Computed values

compound	space group	case	functional	remark	result
Mo$_2$WTa	-	(010)-cut slab, thickness: approx. 9 Å, indexing: ordered cell	HISS+SOC	-	electronic density of states near the Fermi level (within about 0.2 eV) 0.554 states/eV per atom
tetragonal Au$_2$Pd$_2$V	No. 139	neutral vanadium on the Au site, supercell size: 25 atoms, reference: pure elements	r2SCAN+D3(BJ)	doubtful: it includes the strain energy of another functional's geometry	formation enthalpy -0.46 eV
Heusler InPd$_2$Sc	No. 225	-	DFT-r2SCAN	-	lattice parameter along the a axis 6.531 angstrom; D$_{calc}$ 8.885 g/cc; ⟨d$_{NN}$⟩ 2.828 angstrom; minimum distance between any two atoms 2.828 angstrom
tetragonal PdRhFe(1 1 0) slab	No. 129	thickness t = 5.7 Å	DFT-r2SCAN	doubtful: it includes the strain energy of another functional's geometry	surface energy γ 2.04 J/m2
Ag2Cr2SiS6	C2/m	-	PET-OMat-S (machine-learned potential)	not the ground state	lowest zone-center optical phonon frequency (negative if imaginary) 30.24 1/cm
Cd5STe4	I-4m2	(100) surface, 6.8 Å film	DFT-r2SCAN	-	E$_{vac}$ − E$_{VBM}$ 5.46 eV
hexagonal Mn$_5$Si$_3$	No. 193	substitutional Sn on the Si site (Sn$_{\mathrm{Si}}$), on 1 of 12 sublattice sites	MACE-MPA-0 (machine-learned potential)	-	substitution energy 2.49 eV
Mo$_2$S$_2$SeTe	-	two-dimensional structure	DFT-HSE06	-	calculated largest gap near E$_F$ 1.870 eV; calculated energy gap between occupied and unoccupied states 1.870 eV
MnS2	R-3m	sheet, 4 layers	rVV10	-	electronic density of states near the Fermi level (within about 0.2 eV) 0.277 states/eV per atom; spin polarisation near the Fermi level -23.28 %; maximum site-projected spin moment 2.856 μB; MCA energy (positive for easy-axis anisotropy) -0.007 meV atom⁻¹; MAE per unit area of the film (positive for easy axis) -0.141 mJ/m²; atomic orbital magnetic moment (most magnetic element) 0.001 μB
HfSeTe	C2/m	neutral Hf interstitial, 36-atom cell, from the pure elements	optB88-vdW	doubtful: it includes the strain energy of another functional's geometry	formation enthalpy -0.22 eV
chalcopyrite AlCuS$_2$	-	substitutional Cr on the Cu site (Cr$_{\mathrm{Cu}}$), on 1 of 10 sublattice sites	PBEsol+DMFT	-	max. long-lived d moment (PM state) 4.694 μB; largest instantaneous d-electron local moment 4.728 μB
Cd4HgTe5	I-4m2	-	DFT-HSE06	-	lattice parameter along the a axis 4.644 angstrom; c-axis length 32.77 angstrom; D$_{calc}$ 6.052 g/cc; ⟨d$_{NN}$⟩ 2.842 angstrom; minimum distance between any two atoms 2.841 angstrom
monoclinic Sn$_2$Ti$_2$ZrS$_{10}$	No. 12	two-dimensional structure, layer number N = 1	SOGGA	-	electron affinity (EA) 5.75 eV
tetragonal AuRh$_2$La$_2$	No. 127	-	SevenNet-l3i5 (machine-learned potential)	-	bulk elastic modulus 87 GPa
Ta5W4Mo	P4/mmm	-	EAM (force field)	-	bulk elastic modulus 237 GPa
tetragonal CuAgHf$_2$(1 1 0) slab	No. 99	thickness t = 9.4 Å	DFT-PBEsol	-	surface energy γ 1.87 J/m2